Computed values

r²SCAN+U run on rhombohedral NiIn2TiO6 in R3 finished: in-plane (ab) electron effective mass = 0.39 m₀, electron mass parallel to the c-axis = 0.59 m₀
DFT-r2SCAN run on tetragonal SrPt2In2 in I4/mmm finished: density of states at the Fermi level = 0.50 per eV per atom
DFT-HSE06 run on triclinic C11H13BrN2O2S2 in P-1 finished: calculated band gap = 2.9 eV
r²SCAN+rVV10 run on monoclinic C12H13BrO3 in P2_1 finished: valence-band separation Ev1 − Ev2 = 0.00 eV
DFT-r2SCAN run on trigonal SrLaNi2P2 in P-3m1 finished: ρλ figure of merit along the worst transport axis = 268 ×10⁻¹⁶ Ω m²
DFT-r2SCAN run on Sr2CaSn6 in C2/m finished: occupation n_5s per Sn atom = 1.6, DOS-weighted average of E − EF over occupied Sn 5s states = -7.29 eV, occupation n_5p per Sn atom = 3.0, DOS-weighted average of E − EF over occupied Sn 5p states = -2.67 eV
DFT-r2SCAN run on tetragonal Rh5Pt4Ga4 in I4/m finished: Rh 4d partial density of states at the Fermi level per eV per Rh atom = 1.41, Pt 5d partial density of states at the Fermi level per eV per Pt atom = 0.63, Ga 4s partial density of states at the Fermi level per eV per Ga atom = 0.055, Ga 4p partial density of states at the Fermi level per eV per Ga atom = 0.13
r²SCAN shifted to the HSE06 gap run on monoclinic Na2Zn(PO4)(OH) in P2_1/c finished: long-wavelength limit of the optical refractive index n∞ = 1.56, high-frequency dielectric constant = 2.43, refractive index at 589 nm = 1.57, birefringence Δn at long wavelengths = 0.016, Δn(589 nm) = 0.016, Abbe number (νd) = 65
DFT-r2SCAN run on orthorhombic Sc2MgIn in Pmmm finished: closest Sc–In contact distance = 3.13 Å, closest Sc–Mg contact distance = 3.17 Å
r²SCAN+rVV10 shifted to the HSE06 gap run on C10H5Cl4NS2 in P21 finished: optical absorption edge at 1 μm⁻¹ (direct transitions only) = 3.64 eV, calculated absorption edge offset above Eg = 0.11 eV, optical absorption edge at 10 μm⁻¹ (direct transitions only) = 3.69 eV, α_dir(589 nm) = 0.00 per μm, ideal solar cell efficiency for a 0.5 μm thick absorber with direct absorption only = 0.7 %
DFT-r2SCAN run on tetragonal Y2Ga5Al in I4/mmm finished: closest Ga–Al contact distance = 2.99 Å, Ga–Ga nearest-neighbor distance = 2.99 Å, closest Y–Ga contact distance = 2.99 Å
r²SCAN+rVV10 run on Ba2PdCuBi2 in P-6m2 finished: imaginary part of the dielectric constant due to interband transitions at 3 eV = 7.2, imaginary part of the dielectric constant due to interband transitions at 5 eV = 5.7